a free-standing (101) film of 8 cation layers cut from polar orthorhombic (Pca21) HfO2, polar axis c, with 3 H2O taken up on each face and 1 × (H⁺ taken off on the positive face and H⁺ added on the negative face) per 36 Å² cell
functional: r2SCAN+rVV10
remark: not checked against measurements
average cation–OH bond length for 3-fold coordinated OH on the positive polar surface: 2.24 Å
avg. Bader partial charge of OH (bound to 3 cations, positive polar surface): -0.67 e